formula & space group & functional & result \\
\hline
WNi2Au & #123 & PBEsol & bulk modulus B0 231 GPa \\
CuNCO & #63 & TPSSh & calculated minimum direct band gap 2.856 eV \\